DFT results

Compound & Space group & Method & K$_0$ [GPa] \\
\hline
niobium monosulfide (NbS) & P$\bar{6}$m2, no. 187 & DFT (r2SCAN) & 189 \\
Zr$_5$Al$_3$C & P6$_3$/mcm, no. 193 & DFT (r2SCAN) & 109 \\
RuAs$_3$ & Im$\bar{3}$, no. 204 & DFT (r2SCAN) & 126 \\
ZnGa$_2$Ge$_2$O$_8$ & Cmce, no. 64 & DFT (r2SCAN) & 168 \\
V$_8$O$_8$(CO$_2$)F$_8$ & P$\bar{1}$, no. 2 & r2SCAN+U & 104 \\
TlCd$_4$O$_4$ & I4/m, no. 87 & DFT (PBEsol) & 81 \\
BaYCu11O8 & P2221 & r2SCAN+U & 77 \\
InTe$_3$ & Cmcm, no. 63 & r2SCAN+rVV10 & 39 \\
tetragonal InPSe2S2 & P-4, no. 81 & r2SCAN+rVV10 & 25 \\
Cu2Bi4Te & R-3m & r2SCAN+rVV10 & 45 \\
Zr3Te2 & I4/mmm & r2SCAN+D4 & 47 \\
Tb$_2$Au$_2$Sn & P4/mbm, no. 127 & DFT (r2SCAN) & 92 \\
CoZnInGa & P4$_2$nm, no. 102 & DFT (r2SCAN) & 101 \\
Lu$_3$Sc$_4$MgIr$_8$ & Pmmm, no. 47 & DFT (r2SCAN) & 169 \\
beta-cadmium diphosphide & - & DFT (r2SCAN) & 62 \\
tin(II) bromide iodide (SnIBr) & Pnma, no. 62 & DFT (r2SCAN) & 10 \\
LuMg$_2$S$_3$ & P$\bar{3}$m1, no. 164 & DFT (r2SCAN) & 87 \\
Ag$_3$Sc$_2$V$_3$O$_{12}$ & Ia$\bar{3}$d, no. 230 & DFT (r2SCAN) & 95 \\
Sc2ZnB6 & Pbam & DFT (r2SCAN) & 190 \\
CdBe$_2$Te$_3$ & Cc, no. 9 & r2SCAN+rVV10 & 53 \\
Au2Be & I4/mmm & DFT (r2SCAN) & 152 \\
Nb$_2$PdTe$_6$ & C2/m, no. 12 & DFT (r2SCAN) & 32 \\
ordered CdSe$_{0.5}$S$_{0.5}$ & R3m, no. 160 & DFT (r2SCAN) & 56 \\
SrZnAl3 & I4mm & DFT (r2SCAN) & 62 \\
MgZnGe$_2$As$_4$ & Pc, no. 7 & r2SCAN+rVV10 & 66 \\
CsSrLaNi$_6$P$_6$ & P4/nmm, no. 129 & DFT (r2SCAN) & 72 \\
Lu$_2$UO$_6$ & C2/c, no. 15 & DFT (r2SCAN) & 150 \\
Au2In3 & P63/mmc & DFT (r2SCAN) & 77 \\
Cs4CdTe3 & P42/mnm & r2SCAN+rVV10 & 15 \\
ScHf$_3$Zr$_2$CuTe$_2$ & P3$_1$21, no. 152 & r2SCAN+rVV10 & 118 \\
Cu3Au-type PdCu$_3$ & - & DFT (r2SCAN) & 169 \\
Cu$_{12}$Al$_3$Si$_4$ & I$\bar{4}$3d, no. 220 & DFT (r2SCAN) & 146 \\